At the rev-vdW-DF2 level, Mn substituting for Ti at the coincidence interface of C54 TiSi₂(001) with two sheets of graphene (one solute atom per 0.59 nm², matched at 1:4 surface cells, rotated by 0.1°, graphene strained by -2.8% and -3.4%, with a the shortest axis and c the longest) (remark: the same calculation in r2SCAN missed its lab check; an idealized interface, with no sites tried inside the graphene; the fracture surfaces are metastable) shows a Rice-Wang change in the work of separation per solute atom (negative if embrittling) (solute on the TiSi2 fracture surface) of -0.05 eV. According to r2SCAN-D4//ωB97X-D3(BJ), the gas-phase protolysis Co(tmeda)Cl2 + H2O2 → Co(tmeda)(OOH)Cl + HCl (tmeda: tetramethylethylenediamine) (remark: the same calculation in ωB97M-V missed its lab check on transition metals' reaction enthalpies) has a reaction enthalpy at 298 K of 53.6 kJ/mol.